DFT results

crystal, symmetry, system, method, calculated band gap E_g [eV], experimental value
Al4P3Sb, Amm2, -1% [100] uniaxial strain, HSE, 0.84, -
BaSiP2O8, C2/m, -2% uniaxial strain along [010], BLYP, 5.68, -
YAu2, I4/mmm, -, HSE, 0.00, -
Ti2WNi, Fm-3m, -, LDA (VWN), 0.00, -
BaSrS2O8, R-3, -, HSE, 7.79, -
Nb3Pd, Pm-3n, constrained to the V3Pd lattice, GGA-PBEsol, 0.00, -
antiperovskite Ca3NBi, Pm-3m, external pressure of 0.5 GPa, B3LYP, 1.58, -
LaY3Sb2Se2, Pm, -, HSE, 0.00, -
Sc3InN4, Pm-3m, external pressure of 1.5 GPa, GW (G₀W₀@HSE06), 1.24, -
MgIn2SnN4, I-42m, -, GGA-PBEsol, 0.30, -
Sr2IrAuC, P4/mmm, -, r²SCAN, 0.00, -
MgHfRuPt, F-43m, -, HSE, 0.00, -
Cs4RbCuO2Te, P4/mmm, -, HISS, 2.45, -
PdPbF6, R-3, +1% biaxial strain in the (0001) plane, GW (G₀W₀@HSE06), 5.30, -
Zr2AlC, R3m, constrained to the Ti2AlC lattice, WC, 0.00, -
Ca3S2Se, P-3m1, -, r²SCAN, 2.57, -
AcKSe2, R-3m, constrained to the AcTlSe2 lattice, PBE0-1/3, 4.56, -
CdSn3O4, Pmm2, -, CAM-B3LYP, 2.40, -
Rb3K3TeS2Se3, R3, +0.75% [1-100] uniaxial strain, GGA-PBEsol, 0.71, -
KZrPO5, C2/c, -, r²SCAN+D3(BJ)-ATM, 4.39, -
CsCl-type CoGa, -, strained +4.5% in shear between [001] and [110], HSE, 0.00, -
Zr2InMg, P4/mmm, -, r²SCAN, 0.00, -
Au3NbSeS2Te, Cm, -, HISS, 1.66, -
Ta2O5, C2/m, +2% biaxial strain in the (100) plane, GGA-PBEsol, 3.19, Ta2O5 (phase not stated): band gap = 4.0 eV (n-type)